DFT results

Within PBEsol on HSE06 geometries, arsenic at the gallium position in β-Ga2O3 (charge +1, spin 1/2, on the Ga site with 4 O at a mean 1.84 Å, about Cs symmetry, nucleus: Ga with 4 O at 1.83 to 1.86 Å, 5.89 Å from the atom with the most spin) (remark: this charge is never the stable one) is found to have a ⁶⁹Ga quadrupolar coupling constant CQ of 14.2 MHz and a Voronoi spin population of the atom of 0.004 electrons. Within r2SCAN on HSE06 geometries, the complex formed by boron at the gallium position and arsenic at the nitrogen position in hexagonal GaN (charge +1, spin 1/2, about Cs symmetry, nucleus: Ga with 3 N at 1.92 to 1.93 Å and 1 As at 2.31 Å, 2.31 Å from the atom with the most spin) is found to have a ⁶⁹Ga quadrupolar coupling constant CQ of 16.2 MHz and a Voronoi spin population of the atom of 0.011 electrons.